1. Li3AlMo2O6 (space group No. 12): r2SCAN+U magnetisation 0.00 T
2. Co3Pt (space group Pm-3m): r2SCAN magnetisation 1.53 T, lead of parallel spins over the best other order 165 meV per magnetic atom; vs measured: Co3Pt (hexagonal, P63/mmc): saturation magnetisation 1.382 T